DFT results

r2SCAN gives the (110) surface of LaTa2Fe3 (P4/mmm) (8.6 Å film) a net moment of 0.62 μB per atom.

PBEsol predicts that the (001) surface of Co2Cu2Al (I4/mmm) (14.2 Å film) has a net moment of 0.27 μB per atom.

SOGGA11 predicts that Co4Pd8NiPt3 (R3m) has a net moment of 0.73 μB per atom.

mBEEF gives the (001) surface of CrSbS3 (Pnma) (18.8 Å film) a net moment of 0.60 μB per atom.

OFR2 gives CmPd₃ (Pm3̄m, cubic) (remark: not the ground state) a net moment of 1.73 μB per atom.

HSE06 predicts that the (101̄0) face of CoFeSi (P6̄2m, hexagonal) (d_slab = 15.2 Å) has a net moment of 1.28 μB per atom.

r2SCAN gives RbMgCrBr6 (P312) a net moment of 0.33 μB per atom.

HISS predicts that the (112̄0) face of F₆NiPd (R3̄, rhombohedral) (d_slab = 9.8 Å) has a net moment of 0.25 μB per atom.

HSE06 gives Co₄Ge₃SiV₂ (Amm2, orthorhombic) (remark: doubtful: the cell isn't fully relaxed) a net moment of 0.96 μB per atom.

WC predicts that Cu₂PuSi₂ (I4/mmm, tetragonal) (remark: not the ground state) has a net moment of 1.02 μB per atom.

r2SCAN gives the (101̄1) face of Cr₂O₆Y (P3̄1m, trigonal) (d_slab = 12.7 Å) a net moment of 0.33 μB per atom.

r2SCAN predicts that the (101) surface of TiNi8 (I4/mmm) (12.7 Å film) has a net moment of 0.40 μB per atom.